First-principles data

Calculations on Mo(PF3)6* → Mo(PF3)5* + PF3* on Mo(110) precovered with 6.8 O atoms/nm² (simulation cell of 1.75 nm² in the surface plane) with optB88-vdW//rev-vdW-DF2 (remark: the same calculation in rev-vdW-DF2 missed its lab check on clean surfaces' barriers; the clean surface's cell may differ in width; the clean surface's value is doubtful) yield a coverage-induced shift of the transition-state energy from its clean-surface value, both relative to the gas phase of 0.17 eV.

Calculations on the reaction Ru(hfac)2(CO)2* → Ru(CF3C(O)CC(CF3)O)(hfac)(CO)2* + H* on Ru(0001) precovered with 0.6 hfac per nm² (1.59 nm² cell, hfac: hexafluoroacetylacetonate) with optB88-vdW//rev-vdW-DF2 (remark: the same calculation in rev-vdW-DF2 missed its lab check on clean surfaces' barriers) yield a coverage-induced shift of the transition-state energy from its clean-surface value, both relative to the gas phase of -0.39 eV.

Calculations on the reaction H2* → 2 H* on Al/Ni-terminated NiAl(110) precovered with 8.5 CH3 per nm² (simulation cell of 0.94 nm² in the surface plane) with optB88-vdW//rev-vdW-DF2 (remark: the same calculation in rev-vdW-DF2 missed its lab check on clean surfaces' barriers; DFT didn't follow the whole path; it binds differently on the clean surface) yield a coverage-induced shift of the transition-state energy from its clean-surface value, both relative to the gas phase of 0.58 eV.

With r²SCAN+rVV10//rev-vdW-DF2, we obtain for the reaction Rh(EtCp)(cod)* → Rh(cod)* + (EtCp)* on Rh(211) precovered with 11.2 H per nm² (1.78 nm² cell, cod: 1,5-cyclooctadiene) (remark: the same calculation in rev-vdW-DF2 missed its lab check on clean surfaces' barriers; the clean surface was searched harder than the layer; the slab's lower magnetic state isn't used; it binds differently on the clean surface) a coverage-induced shift of the transition-state energy from its clean-surface value, both relative to the gas phase of 0.57 eV.

With RPBE//rev-vdW-DF2, we obtain for the reaction (CH3)2NNH2* → CH3N(CH2)NH2* + H* on Ir(111) precovered with 3.1 acac per nm² (1.61 nm² cell, acac: acetylacetonate) (remark: the layer has a lower arrangement that the search missed; the layer rearranges into a higher form than its reference, and a lower one may exist; the search may have missed a lower arrangement of the layer; it binds differently on the clean surface; the clean surface's cell may differ in width) a coverage-induced shift of the transition-state energy from its clean-surface value, both relative to the gas phase of 2.36 eV.

Calculations on TiF4* → TiF3* + F* on the Al-terminated Al3Ti(110) surface with 5.7 C2H5/nm² preadsorbed (simulation cell of 1.4 nm² in the surface plane) with r²SCAN+rVV10//rev-vdW-DF2 (remark: the same calculation in rev-vdW-DF2 missed its lab check on clean surfaces' barriers; the barrier may be too high, as the path starts above the reactants' lowest state; the saddle has no imaginary mode on a rigid slab; the layer rearranges into a higher form than its reference, and a lower one may exist) yield a coverage-induced shift of the transition-state energy from its clean-surface value, both relative to the gas phase of 1.03 eV.